Calculated properties

amorphous SiO2 with 4.1 OH per nm², tetrakis(ethylmethylamido)hafnium adsorbed on a full inhibitor layer of trimethoxy(propyl)silane (bound by Si(nPr)(OMe)3 + H* → SiC5H13O2* + CH4O; 2.8 per nm²), less one molecule per cell,, 1.45 nm² cell / HSE06-D3(BJ)//r2SCAN+rVV10 (remark: not checked against measurements; crowded by its periodic images; one patch of a glass that a learned potential made; the slab has a lower form) / molecular adsorption energy (negative if bound): -1.16 eV